Computed values

Calculations on IrNi3Si4 [Pm, monoclinic] with RPBE yield an average DOS within approximately ±0.2 eV of the Fermi level of 0.275 states/eV per atom. Calculations on rock-salt LaTe with r2SCAN+D3(BJ) yield an average DOS within approximately ±0.2 eV of the Fermi level of 0.673 states/eV per atom and an average band velocity magnitude at EF of 6.739 10⁵ m/s. Calculations on TiMo [P4/mmm, tetragonal] (on the lattice of TiAl) with PBE yield an average DOS within approximately ±0.2 eV of the Fermi level of 1.571 states/eV per atom, an average band velocity magnitude at EF of 3.708 10⁵ m/s, a direction-averaged Drude plasma frequency of 6.684 eV, a bare in-plane plasma frequency ωp,ab of 6.793 eV, an ωp ∥ c of 6.460 eV and a direction-averaged ρλ of 5.096 10⁻¹⁶ Ω m². Calculations on Fe2PtNi2 [R-3m] with r²SCAN yield an average DOS within approximately ±0.2 eV of the Fermi level of 0.811 states/eV per atom, a spin polarisation in the vicinity of the Fermi level of -64.85 % and a largest atomic spin magnetic moment of 3.009 μ_B. Calculations on PtTe2 [P-3m1, trigonal] (+1% biaxial strain in the (10-10) plane) with rev-vdW-DF2 yield an average DOS within approximately ±0.2 eV of the Fermi level of 0.423 states/eV per atom, an E_strain of 1.566 meV per atom and an average in-plane stress (tensile positive) of 0.918 GPa. Calculations on Se [C2/m] (at 1 GPa) with r²SCAN (remark: doubtful) yield an average DOS within approximately ±0.2 eV of the Fermi level of 0.127 states/eV per atom. Calculations on CoPdNi2 [I4/mmm] with LDA yield an average DOS within approximately ±0.2 eV of the Fermi level of 1.352 states/eV per atom, an average band velocity magnitude at EF of 2.501 10⁵ m/s, a spin polarisation in the vicinity of the Fermi level of -74.79 % and a largest atomic spin magnetic moment of 1.821 μ_B. With LDA, we obtain for 1T-PtSe2 [P-3m1] an average DOS within approximately ±0.2 eV of the Fermi level of 0.220 states/eV per atom and an average band velocity magnitude at EF of 3.585 10⁵ m/s. With PBEsol, we obtain for MoFeIn [I4mm] (on the lattice of MoFeAl) an average DOS within approximately ±0.2 eV of the Fermi level of 0.968 states/eV per atom, an average band velocity magnitude at EF of 2.542 10⁵ m/s, a spin polarisation in the vicinity of the Fermi level of -1.52 % and a largest atomic spin magnetic moment of 0.175 μ_B. With r²SCAN, we obtain for Sn3P2 [Pn-3m, cubic] (on the lattice of Zn3P2) (remark: doubtful) an average DOS within approximately ±0.2 eV of the Fermi level of 0.339 states/eV per atom. With LDA, we obtain for AlSb [R-3m, rhombohedral] an average DOS within approximately ±0.2 eV of the Fermi level of 0.525 states/eV per atom and an average band velocity magnitude at EF of 13.33 10⁵ m/s. With LDA, we obtain for TiNbS3Se [P3m1, trigonal] an average DOS within approximately ±0.2 eV of the Fermi level of 0.456 states/eV per atom. With LDA, we obtain for TiRu3Al2 [P-3m1, trigonal] an average DOS within approximately ±0.2 eV of the Fermi level of 0.619 states/eV per atom. With PBEsol, we obtain for WSiC2 [P3m1, trigonal] (-3% biaxial strain in the (0001) plane) an average DOS within approximately ±0.2 eV of the Fermi level of 0.422 states/eV per atom. With PBE, we obtain for Ba2CrVS6 [P-3m1, trigonal] an average DOS within approximately ±0.2 eV of the Fermi level of 0.359 states/eV per atom, a spin polarisation in the vicinity of the Fermi level of 51.01 % and a largest atomic spin magnetic moment of 2.186 μ_B. Calculations on Zr2InC MAX phase (-3% uniaxial strain along [0001], other dimensions held) with WC yield an average DOS within approximately ±0.2 eV of the Fermi level of 0.306 states/eV per atom. Calculations on MnZnO2 [P3m1, trigonal] (+1.5% biaxial strain in the (0001) plane) with PBEsol yield an average DOS within approximately ±0.2 eV of the Fermi level of 0.119 states/eV per atom, a spin polarisation in the vicinity of the Fermi level of 79.21 %, a largest atomic spin magnetic moment of 4.343 μ_B, an E_strain of 2.569 meV per atom and an average in-plane stress (tensile positive) of 2.195 GPa. With PBE, we obtain for Li2PbSbBi [P4mm, tetragonal] an average DOS within approximately ±0.2 eV of the Fermi level of 0.430 states/eV per atom. Calculations on ordered Zr0.5Ti0.5C [R-3m, rhombohedral] with PBE yield an average DOS within approximately ±0.2 eV of the Fermi level of 0.152 states/eV per atom and an average band velocity magnitude at EF of 5.538 10⁵ m/s. Calculations on ScInP2 [P4/mmm, tetragonal] with rVV10 yield an average DOS within approximately ±0.2 eV of the Fermi level of 0.350 states/eV per atom and an average band velocity magnitude at EF of 5.324 10⁵ m/s. With revPBE, we obtain for Pt3Al [Pm-3m] (+1.5% uniaxial strain along [110]) an average DOS within approximately ±0.2 eV of the Fermi level of 0.661 states/eV per atom and an average band velocity magnitude at EF of 3.869 10⁵ m/s. With RPBE, we obtain for La2RuAlO6 [P4/mmm, tetragonal] (at 12 GPa) an average DOS within approximately ±0.2 eV of the Fermi level of 0.335 states/eV per atom. Calculations on PtPd2NiSi4 [Pm, monoclinic] (+0.75% biaxial strain in the (001) plane) with LDA yield an average DOS within approximately ±0.2 eV of the Fermi level of 0.281 states/eV per atom, an E_strain of 1.268 meV per atom and an average in-plane stress (tensile positive) of 1.936 GPa. Calculations on CuPt-ordered GaAs0.5Sb0.5 [R3m, rhombohedral] (-2% uniaxial strain along [1-100]) with PBE yield an average DOS within approximately ±0.2 eV of the Fermi level of 0.030 states/eV per atom, an E_strain of 2.892 meV per atom and a uniaxial normal stress (compression negative) of -1.664 GPa.